NiRh₄Si₂ (space group R3̄m, #166), (011̄8) slab
functional: DFT-r2SCAN
γ_surf: 2.05 J/m2

Ag₂Au₂In (space group C2/m, #12), (112) slab
functional: DFT-r2SCAN
E_vac − E_F: 4.61 eV

L12 FeNi₃ (space group Pm3̄m, #221)
functional: DFT-r2SCAN
bulk modulus: 211 GPa

Co₃GaGe₂ (space group P6/mmm, #191)
functional: DFT-r2SCAN
magnetic moment: 0.00 Bohr magnetons per atom